First-principles data

According to PET-OMat-S (machine-learned potential), B2NP (P3m1, #156) (remark: without LO-TO splitting) has a highest Γ-point phonon frequency of 959 cm-1. At the PBE level, BaSrTi2O6 (Pmm2) (at 9 GPa) shows a calculated energy band gap of 1.96 eV. Experiment gives Ba0.5Sr0.5TiO3 (alloy, Pm-3m) an optical gap of 3.96 eV (film). According to PBEsol, HgSTeZn (P4/mmm, #123) has a volume per atom of 22.1 A^3/atom. According to MACE-MPA-0 (machine-learned potential), NiPb2Se2Te (P3m1, #156) (remark: doubtful: it relaxed to a cell whose proportions differ from the given one's by over 8%) has a bulk modulus B of 51 GPa. At the PET-MAD-S 1.6 (machine-learned potential) level, Bi2O2Te (I4/mmm, #139) shows a volume per atom of 20.3 A^3/atom. According to MACE-MPA-0 (machine-learned potential), ordered Hf0.5Zr0.5O2 (Pban, #50) has a volume per atom of 11.5 A^3/atom. At the WC level, As2Sn3 (Pn-3m, #224) shows a calculated energy band gap of 0.00 eV. At the r2SCAN level, Co2Ni2PtSi3 (Pm, #6) shows a density of states within about 0.2 eV of the Fermi energy of 0.517 states/eV per atom, a spin polarization around the Fermi energy of -15.88 % and a maximum atom-resolved spin moment of 1.381 Bohr magnetons. At the PET-OMAD-S (machine-learned potential) level, As4Si3 (I-43d, #220) (remark: without LO-TO splitting) shows a highest Γ-point phonon frequency of 400 cm-1. At the PBE level, NbO8TaTi2 (Pm, #6) (+0.8% equibiaxial strain in (100)) (remark: doubtful) shows a density of states within about 0.4 eV of the Fermi energy of 0.477 states/eV per atom. According to rigid-ion Morse (force field), GeO8SiSn2 (Cmm2, #35) (+2% equibiaxial strain in (001)) has an E(ε) − E(0) of 11.24 meV/atom and an average in-plane stress (tensile positive) of 8.296 GPa. At the MACE-MPA-0 (machine-learned potential) level, MgIr6Ga6 (P6/mmm) shows a VRH shear modulus G of 30.18 GPa, a Hill-averaged Young's modulus of 85.52 GPa, an elastic stiffness constant C11 of 254.6 GPa, an elastic stiffness constant C12 of 142.5 GPa, an elastic stiffness constant C13 of 113.3 GPa and an elastic stiffness constant C33 of 298.4 GPa. At the r2SCAN level, TiSi (Cmmm) (+2.25% biaxial strain in the (001) plane) shows a density of states within about 0.2 eV of the Fermi energy of 0.537 states/eV per atom, an E(ε) − E(0) of 9.863 meV/atom and an average in-plane stress (tensile positive) of 4.610 GPa. According to vdW-DF2, NbS2Se2W (P3m1, #156) has a density of states at the Fermi level of 0.506 states/eV per atom. According to PBEsol, Ni2PdPt (C2/m, #12) has a calculated energy band gap of 0.00 eV. At the LDA level, AsIn4N3 (Amm2, #38) (-1% equibiaxial strain in (010)) shows a density of states within about 0.2 eV of the Fermi energy of 0.116 states/eV per atom, an E(ε) − E(0) of 1.855 meV/atom and an average in-plane stress (tensile positive) of -1.665 GPa.